DFT results

| Crystal | Space group | Theory | Result |
|---|---|---|---|
| VWTi2O8 | Cm | r2SCAN | electronic density of states near the Fermi level (within about 0.4 eV) 0.282 states/eV per atom; spin polarization near the Fermi level 50.35 %; largest atomic spin magnetic moment 1.449 μB |
| ordered CsNbI1.5Br1.5 | Amm2 | PBE | calculated largest eigenvalue gap in the neighborhood of the Fermi level 0.710 eV; calculated energy gap between occupied and unoccupied states 0.710 eV |
| PdNb2S6 | C2/m | r2SCAN+D3(BJ) | average spacing between neighboring layers 5.802 Å |
| NbVO4 | I41md | PBEsol | cell volume per atom 11 Å³ per atom |